Computed values

r2SCAN meta-GGA run on zinc-blende ZnSe (F-43m), In on Zn's site next to a vacancy of Se, charge -1, atom: Zn with 1 Zn at 2.48 Å and 3 Se at 2.51 to 2.90 Å, 2.0 Å from the defect finished: ground-state partial charge on zinc from Bader analysis = 0.45 e, Zn Bader charge variation ΔQ with respect to the perfect lattice = -0.35 e
r2SCAN meta-GGA run on Mo3Si (Pm-3n, no. 223), vacancy-mediated migration of Zn, replacing molybdenum, with a molybdenum-site vacancy as its partner finished: Bader charge on Zn in the most stable configuration = 0.22 e, magnetic moment of Zn in the lowest-energy state = 0 μ_B, ground-state relaxation volume = -5.7 Å3, d_min(Zn-Si) in the lowest-energy configuration = 2.58 Å, d_min(Zn-Mo) in the lowest-energy configuration = 2.82 Å
r2SCAN meta-GGA run on Zn-for-Ni substitution in amorphous Ni60Nb40, sample mean, one value per site (remark: a learned potential made the glass) finished: q_Bader(Zn) = -0.35 e, Bader atomic volume of Zn = 13.4 Å3, Zn magnetic moment = 0 μ_B, d_min(Zn–X), X = any neighbouring atom = 2.34 Å
r²SCAN on r²SCAN+rVV10 geometries run on hydroxylated wurtzite ZnO(0001) surface with 5.6 OH per nm² in bridge sites, surface Zn atom (bonded to 3 O, and to N of the adsorbate; 1.1 Å below the adsorbate-free surface's top heavy atom; one of 2 alike) beside intact adsorbed Hf(NMe2)4, surface concentration Γ = 0.92 nm⁻² (remark: the slab has an unscreened polarization field; a bond of the surface opens) finished: Bader effective charge of zinc in the ground state = 1.25 e, Zn Bader charge (core-hole state, incl. hole charge) = 1.81 e, difference between the highest and lowest initial-state Zn 2p3/2 shifts of like atoms = 0.09 eV